HfIn14Sb15 (space group I-4), (101) surface by PET-MAD, on structures that it relaxed and DFT didn't (remark: on the second side of (101), C next to Hf, H to Sb) -> MLIP energy of adjacent coadsorbed CH4 fragments (MLIP-relaxed structures) 0.93 eV
Sc2Y (10-11) (space group P6/mmm) by PET-MAD, on structures that it relaxed and DFT didn't (remark: on (10−11), next to Sc and Y) -> MLIP energy of adjacent coadsorbed CH4 fragments (MLIP-relaxed structures) -1.33 eV
Hf3Ti5V (space group P-62m), (10-10) surface by PET-MAD, on structures that it relaxed and DFT didn't (remark: on (10−10), next to Hf and Ti) -> MLIP energy of adjacent coadsorbed CH4 fragments (MLIP-relaxed structures) -1.85 eV
CeCu4Ag (space group F-43m), (111) surface by PET-MAD, on structures that it relaxed and DFT didn't (remark: on the Cu side of (111), nearest to Ce and Cu) -> MLIP energy of adjacent coadsorbed CH4 fragments (MLIP-relaxed structures) 0.71 eV